{"formula": "hexagonal Sc3Rh2PdSn3", "sg": "P-62m", "xc": "DFT-r2SCAN", "plasma frequency [eV]": 2.97, "rms Fermi velocity [×10⁵ m/s]": 4.85, "resistivity times mean free path [×10⁻¹⁶ Ω m²]": 29.4, "lowest plasma frequency [eV]": 1.80, "highest plasma frequency [eV]": 4.46, "resistivity times mean free path along best axis [×10⁻¹⁶ Ω m²]": 15.2}
{"formula": "Zr4TiIn3", "sg": "I4/mmm", "xc": "DFT-r2SCAN", "plasma frequency [eV]": 2.24, "rms Fermi velocity [×10⁵ m/s]": 2.26, "resistivity times mean free path [×10⁻¹⁶ Ω m²]": 24.1, "lowest plasma frequency [eV]": 1.65, "highest plasma frequency [eV]": 2.49, "resistivity times mean free path along best axis [×10⁻¹⁶ Ω m²]": 20.2}